First-principles data

Calculations on monoclinic BeP₂ (beryllium diphosphide) (space group #14) with r2SCAN+SOC yield a thermopower of the undoped material at 600 K assuming DOS-proportional scattering of 58 μV K⁻¹ and a thermopower of the undoped material at 900 K assuming DOS-proportional scattering of 38 μV K⁻¹. With DFT (r2SCAN), we obtain for orthorhombic ScYS₃ (space group #62) a highest longitudinal-optic (LO) polar mode frequency of 408 cm^-1. With DFT (r2SCAN), we obtain for orthorhombic CaSrSi (space group #62) a static relative permittivity of 24.6. With r2SCAN+rVV10, we obtain for orthorhombic ordered Ge₀.₇₅Si₀.₂₅Te (space group #31) an upper bound on the polar well depth of 11.8 meV/atom and an energy of the nonpolar reference structure relative to the polar phase of 11.8 meV/atom. Calculations on holes in YBS3 (space group P21/c) with r2SCAN+SOC yield a Seebeck coefficient at 900 K and a carrier concentration of 1e+18 cm⁻³ of 753 μV K⁻¹, a Seebeck coefficient at 900 K and a carrier concentration of 1e+19 cm⁻³ of 555 μV K⁻¹, a Seebeck coefficient at 900 K and a carrier concentration of 1e+20 cm⁻³ of 357 μV K⁻¹ and a Seebeck coefficient at 900 K and a carrier concentration of 1e+21 cm⁻³ of 167 μV K⁻¹. With DFT (r2SCAN), we obtain for tetragonal Al₈Cr₄Tb (space group #139) a root-mean-square displacement of Tb along one axis at 298 K of 0.074 Å, a root-mean-square displacement of Cr along one axis at 298 K of 0.067 Å and a root-mean-square displacement of Al along one axis at 298 K of 0.079 Å. With r2SCAN+U and HSE06, we obtain for orthorhombic BaCoSe₂O₆ (space group #62) an optical permittivity ε_opt of 3.34, an ionic dielectric constant of 5.81, a refr. index of 1.83, a birefringence δ of 0.099, a reflectance in the transparent region below the gap of 0.086 and an electronic polarisability of 15.8 Å³ per formula unit. Calculations on orthorhombic CuCo₂O₄ (copper cobaltite) (space group #74) (temp. 300 K) with r2SCAN+U yield a phononic part of the thermal conductivity for heat flow along the crystallographic a axis of 45 W/(m·K), a κL along b of 42 W/(m·K) and a κph ∥ c of 40 W/(m·K).